MACE-MPA-0 (machine-learned potential) run on Cu3BiS4 (space group P-43m) finished: lowest q = 0 optical phonon frequency ν_opt (minus sign if imaginary) = 53.47 1/cm
PBEsol run on Ti7Co (space group Im-3m) finished: lowest q = 0 optical phonon frequency ν_opt (minus sign if imaginary) = -164.2 1/cm
PET-OMat-S (machine-learned potential) run on ZrNbCr2Ge2 (space group P4mm) finished: lowest q = 0 optical phonon frequency ν_opt (minus sign if imaginary) = -119.0 1/cm
HSE06 run on ZrRuCoAl (space group F-43m) (remark: doubtful: the cell isn't fully relaxed) finished: lowest q = 0 optical phonon frequency ν_opt (minus sign if imaginary) = 238.0 1/cm
PBEsol run on InGa3AsSb3 (space group Amm2) finished: lowest q = 0 optical phonon frequency ν_opt (minus sign if imaginary) = 39.77 1/cm, reflectivity R(λ = 589 nm) = 43.45 %, index of refraction at 589 nm = 3.990, index of refraction at 193 nm = 0.720, Im(ñ) at 193 nm = 2.218
r2SCAN run on Sr2GaP2O8F2 (space group P2_1/c), ε_biax = -0.75% in the (001) plane finished: lowest q = 0 optical phonon frequency ν_opt (minus sign if imaginary) = 60.42 1/cm
PBEsol run on Ta5V3N8 (space group Amm2) finished: lowest q = 0 optical phonon frequency ν_opt (minus sign if imaginary) = 142.6 1/cm
SevenNet-l3i5 (machine-learned potential) run on Li2ZnGeS4 (space group I-42m) finished: lowest q = 0 optical phonon frequency ν_opt (minus sign if imaginary) = 101.7 1/cm
MACE-MPA-0 (machine-learned potential) run on BaS6 (space group C2/c) finished: lowest q = 0 optical phonon frequency ν_opt (minus sign if imaginary) = 38.32 1/cm
PET-OMAD-S (machine-learned potential) run on Zr3Ga3Al2 (space group Pmmm) finished: lowest q = 0 optical phonon frequency ν_opt (minus sign if imaginary) = 90.52 1/cm
PBEsol run on Ni3SbI3 (space group Pm) finished: lowest q = 0 optical phonon frequency ν_opt (minus sign if imaginary) = 41.50 1/cm
SevenNet-l3i5 (machine-learned potential) run on PdIn2F5 (space group P4/mmm) finished: lowest q = 0 optical phonon frequency ν_opt (minus sign if imaginary) = -98.76 1/cm
r2SCAN run on AgHg2GaTe4 (space group I-4) finished: lowest q = 0 optical phonon frequency ν_opt (minus sign if imaginary) = 22.23 1/cm
PET-MAD-S 1.6 (machine-learned potential) run on Mg3HgTi4N8 (space group P1) finished: lowest q = 0 optical phonon frequency ν_opt (minus sign if imaginary) = 76.64 1/cm
GFN1-xTB (tight binding) run on InN, ε_biax = +2.25% in the (0001) plane finished: lowest q = 0 optical phonon frequency ν_opt (minus sign if imaginary) = 67.31 1/cm
PET-OMat-S (machine-learned potential) run on YCuZnAl2 (space group I4mm) finished: lowest q = 0 optical phonon frequency ν_opt (minus sign if imaginary) = 112.8 1/cm
EAM (force field) run on Ti5Co4Cu (space group P4/mmm) finished: lowest q = 0 optical phonon frequency ν_opt (minus sign if imaginary) = 79.61 1/cm
PET-OMat-S (machine-learned potential) run on HfPSe (space group Immm) finished: lowest q = 0 optical phonon frequency ν_opt (minus sign if imaginary) = 93.45 1/cm
SevenNet-l3i5 (machine-learned potential) run on RbPbGeO3F (space group P-6m2) finished: lowest q = 0 optical phonon frequency ν_opt (minus sign if imaginary) = -177.9 1/cm
HSE06 run on EuPtAl2 (space group R-3m) finished: lowest q = 0 optical phonon frequency ν_opt (minus sign if imaginary) = 66.92 1/cm
PET-MAD-S 1.6+D3(BJ) (machine-learned potential) run on In2H2FBr3 (space group P3m1) finished: lowest q = 0 optical phonon frequency ν_opt (minus sign if imaginary) = 18.39 1/cm
MACE-MPA-0 (machine-learned potential) run on TaAu6Ni2 (space group C2/m) finished: lowest q = 0 optical phonon frequency ν_opt (minus sign if imaginary) = 44.16 1/cm
rVV10 run on C6H3F3 (space group C2/c) finished: lowest q = 0 optical phonon frequency ν_opt (minus sign if imaginary) = 24.86 1/cm
PET-OMat-S (machine-learned potential) run on Ta7Mo (space group C2/m) finished: lowest q = 0 optical phonon frequency ν_opt (minus sign if imaginary) = 90.72 1/cm